DFT results

BaCaMg in I4mm, #107, +2% biaxial (110) strain at constant perpendicular cell length / PET-OMat-S (machine-learned potential) / strain energy E_s 3.571 meV atom⁻¹ / mean in-plane normal stress in the tension-positive convention 0.674 GPa
B4PAs2Sb in Pmm2, #25, biaxially strained by -0.5% in the (100) plane / PET-OMat-S (machine-learned potential) / strain energy E_s 0.736 meV atom⁻¹ / mean in-plane normal stress in the tension-positive convention -1.612 GPa